Computed values

Cd4S2SeTe (Pm), neutral Se-on-Te antisite, 32-atom cell, from the pure elements; DFT-r2SCAN; defect formation energy: -0.6 eV
InS (indium sulfide) (C2/m), neutral indium vacancy defect, In-rich chemical potentials, 36 atoms per supercell, biaxial ε$_{∥}$ = +1% in (001); r²SCAN+rVV10 (remark: doubtful: it includes the strain energy of another functional's geometry); defect formation energy: 2.8 eV